Calculated properties

r2SCAN+rVV10 run on Al₂SiO₅ glass, reaction Al-O + NH3 → Al-NH2 + H-O of one molecule with one Al-O bond, in the activated complex formed at one typical 1.8 Å bond, where the attacked Al has 4 O ligands and the departing O binds 3 Al at 123° and 127° to that bond (remark: a learned potential made the glass; other bonds change too; the attacked bond doesn't fully break) finished: imaginary frequency ω_i of the unstable mode in an otherwise rigid glass = 650 cm^-1, distance of the departing oxygen atom from the attacked aluminum atom = 1.99 angstrom, r(Al_attacked–N_molecule) = 2.06 angstrom, distance between the N of the molecule and the transferred H = 1.49 angstrom, distance d(O–H) between the leaving and transferred atoms = 1.06 angstrom